Calculations on Y2O2Te (space group Fddd) (at 600 K) with r2SCAN meta-GGA yield a phonon thermal conductivity in the a direction inside one 100 nm grain of 2.3 W m-1 K-1, a b-axis lattice thermal conductivity of a single 100 nm grain of 1.7 W m-1 K-1 and a lattice contribution to the thermal conductivity along c within one grain of size 100 nm of 2.4 W m-1 K-1.
With r2SCAN meta-GGA, we obtain for Rb3VO(CO3)(O2)2 (space group Cm) (at 300 K) a phonon thermal conductivity in the a direction inside one 100 nm grain of 0.59 W m-1 K-1, a b-axis lattice thermal conductivity of a single 100 nm grain of 0.64 W m-1 K-1 and a lattice contribution to the thermal conductivity along c within one grain of size 100 nm of 0.78 W m-1 K-1.
Calculations on Ba3N7P3 (space group P2/c) (300 K) with r2SCAN meta-GGA yield a phonon thermal conductivity in the a direction inside one 100 nm grain of 3.5 W m-1 K-1, a b-axis lattice thermal conductivity of a single 100 nm grain of 1.8 W m-1 K-1 and a lattice contribution to the thermal conductivity along c within one grain of size 100 nm of 5.2 W m-1 K-1.
With r2SCAN meta-GGA, we obtain for InAlO3 (space group R-3) (at 300 K) a phonon thermal conductivity in the a direction inside one 100 nm grain of 7.1 W m-1 K-1, a b-axis lattice thermal conductivity of a single 100 nm grain of 7.1 W m-1 K-1 and a lattice contribution to the thermal conductivity along c within one grain of size 100 nm of 6.8 W m-1 K-1.
Calculations on Na2PdS2 (space group Cmc21) (300 K) with r2SCAN meta-GGA yield a phonon thermal conductivity in the a direction inside one 100 nm grain of 4.7 W m-1 K-1, a b-axis lattice thermal conductivity of a single 100 nm grain of 0.92 W m-1 K-1 and a lattice contribution to the thermal conductivity along c within one grain of size 100 nm of 0.85 W m-1 K-1.
With r²SCAN+U, we obtain for GaGeMoO6 (space group P42nm) (at 600 K) a phonon thermal conductivity in the a direction inside one 100 nm grain of 6.0 W m-1 K-1, a b-axis lattice thermal conductivity of a single 100 nm grain of 6.0 W m-1 K-1 and a lattice contribution to the thermal conductivity along c within one grain of size 100 nm of 6.5 W m-1 K-1.
Calculations on Ga2Se2Te (space group I41md) (600 K) with r²SCAN+rVV10 yield a phonon thermal conductivity in the a direction inside one 100 nm grain of 0.96 W m-1 K-1, a b-axis lattice thermal conductivity of a single 100 nm grain of 0.96 W m-1 K-1 and a lattice contribution to the thermal conductivity along c within one grain of size 100 nm of 0.82 W m-1 K-1.
Calculations on ErO6RhSr3 (space group R-3c) (600 K) with r2SCAN meta-GGA yield a phonon thermal conductivity in the a direction inside one 100 nm grain of 1.9 W m-1 K-1, a b-axis lattice thermal conductivity of a single 100 nm grain of 1.9 W m-1 K-1 and a lattice contribution to the thermal conductivity along c within one grain of size 100 nm of 3.3 W m-1 K-1.